Computed values

Al2CS (space group R3m, no. 160), Vac_Al⁰ center (4-fold site), under -2% of biaxial strain in the (0001) plane (on the ordered crystal's own axes), 28-atom cell | PBE | largest displacement magnitude among host-lattice atoms 0.361 Å
Hf3ZrO8 (space group Amm2, no. 38), Vac_O⁰ center (site 1 of 6), 24-atom cell | PBE | largest displacement magnitude among host-lattice atoms 0.109 Å
hafnium(III) nitride (space group P63/mmc, no. 194), N_i⁰ center, 36-atom cell | PBEsol | largest displacement magnitude among host-lattice atoms 0.657 Å
Sn5Si (space group P-3m1, no. 164), Cu_i⁰ center, 36-atom cell | PBEsol | largest displacement magnitude among host-lattice atoms 0.133 Å
ZrMoS3Te (space group P3m1, no. 156), S_i⁰ center, 24-atom cell | PBE+D3(BJ) | largest displacement magnitude among host-lattice atoms 1.157 Å
TiSiO4 (space group Cmmm), neutral O interstitial, 24-atom cell | PBE | largest displacement magnitude among host-lattice atoms 0.697 Å
indium gallium zinc oxide (space group R3m, no. 160), O_i⁰ center, 28-atom cell | PBE | largest displacement magnitude among host-lattice atoms 0.674 Å
BaSrHf2O6 (space group Cmmm, no. 65), O_i⁰ center, 30-atom cell | r2SCAN | largest displacement magnitude among host-lattice atoms 0.532 Å
GaAlP2 (space group P3m1, no. 156), P_i⁰ center, 36-atom cell | PBEsol | largest displacement magnitude among host-lattice atoms 1.265 Å
orthorhombic perovskite barium titanium oxide, O_i⁰ center, 30-atom cell | PBE | largest displacement magnitude among host-lattice atoms 0.734 Å
RbAuIBr2 (space group P-1, no. 2), Rb_i⁰ center, 30-atom cell | r2SCAN | largest displacement magnitude among host-lattice atoms 1.930 Å
ZnCdGaAl3O8 (space group R3m, no. 160), F_i⁰ center, 28-atom cell | r2SCAN | largest displacement magnitude among host-lattice atoms 1.070 Å